[ωB97X-D3(BJ)] gaseous In(OMe)3⁺, doublet, cation of: trimethoxoindium: Hirshfeld atomic charge of In = 0.96 e, lowest net charge (Hirshfeld) on an individual methoxido ligand = -0.13 e, highest Hirshfeld charge on a methoxy ligand = 0.30 e, integrated spin density on the In atom (Hirshfeld partitioning) = 0.02, minimum Hirshfeld spin population on a single methoxide ligand = 0.00, maximum Hirshfeld spin population on a single methoxide ligand = 0.98
[LAK] monoclinic Al8Mo3 (C2/m) (remark: not checked against measurements; it has a gap in HSE06, so may be no metal): ballistic conductance per unit area across the (001) plane = 0.0165 ×10¹⁵ S/m², ballistic conductance per unit area across the (100) plane = 0.0176 ×10¹⁵ S/m², ballistic conductance per unit area across the (010) plane = 0.0117 ×10¹⁵ S/m², ballistic conductance per unit area across the (110) plane = 0.0127 ×10¹⁵ S/m², ballistic conductance per unit area across the (101) plane = 0.0176 ×10¹⁵ S/m², ballistic conductance per unit area across the (011) plane = 0.0125 ×10¹⁵ S/m²
[r2SCAN+rVV10] clean Si(001)-2×1, strained by +3.0% in its plane, reaction Sb (adatom) + Si (top layer) → Sb (top layer) + Si (adatom) (incorporation of an adatom), calculated in a cell of 2.51 square nanometers (remark: a bare dimer is flat rather than buckled in some state; its k-points omit Γ, so the gap may be too wide; on this stretched face a flat dimer may be lower): highest occupied level of the slab (with Sb as an adatom, relative to vacuum) = -5.02 eV, lowest unoccupied level of the slab (with Sb as an adatom, relative to vacuum) = -4.65 eV, highest occupied level of the slab (with Sb in the top layer, and the Si atom that it displaced as an adatom nearby, relative to vacuum) = -5.07 eV, lowest unoccupied level of the slab (with Sb in the top layer, and the Si atom that it displaced as an adatom nearby, relative to vacuum) = -4.60 eV
[GGA-PBEsol] cubic Rh (Fm-3m), atomic oxygen adsorbed on the (111) surface, non-reconstructed (332) vicinal, 12.3 Å terraces between close-packed type-B steps with triangular microfacets, O occupying fcc hollows at the step, each binding 2 terrace and 1 step-bottom Rh, O–O spacing 8.0 Å along the step (remark: not checked against measurements; on a coarse k-mesh; may be a saddle): site energy referenced to the most favourable position at the step = 0.58 eV
[transition-state theory on r2SCAN+rVV10] SiOCH, modeled as methylated amorphous SiO2 with 2.8 Si-CH3 and 1.4 OH per nm², trichloro(propyl)silane adsorbed, cell footprint 1.45 nm², gas pressure set to 10 Pa (remark: not checked against measurements; one patch of a glass that a learned potential made; the slab may have a lower form): log10(θ) at adsorption-desorption equilibrium for the intact molecule, 250 °C, reactions ignored = -8.0
[ωB97X-D3(BJ)] silyl-transfer reaction RuCl4 + Si2H6 → Ru(SiH3)Cl3 + SiH3Cl in the gas phase (remark: a species has a lower, rearranged form): distance between the newly bonded Ru and Si atoms in the first product = 2.36 angstrom, BO_Mayer(Ru–Si) of the new bond in product 1 = 0.94, Hirshfeld stockholder charge on the first product's ruthenium atom = 0.43 e
[r2SCAN+rVV10] Si36O75H6 model of amorphous SiO2 with a 1:6 OH-to-Si ratio, one Kr atom, at the bottleneck of one cell, in a ring of 10 Si and 10 O atoms, centered 0.55 Å from the nearest atom of the unperturbed glass, shortest contact Kr–H 2.52 Å (remark: the glass is a bond-switching model): jump distance = 6.6 angstrom, largest net atomic displacement in the glass network on barrier crossing = 1.0 angstrom, ΔE‡ for that one hop from the shallower to the deeper site (coarser settings) = 1.98 eV, diffusion barrier of that individual hop from its more stable site, with coarser settings = 2.22 eV
[ωB97X-D3(BJ)] gaseous GaH3(PH3)⁻, doublet, rearranged, anion of: trihydrido(phosphine)gallium: zero-point energy EZP = 1.111 eV, lowest harmonic wavenumber ν̃_min = 34 cm^-1, harmonic wavenumber of the highest-frequency mode = 2434 cm^-1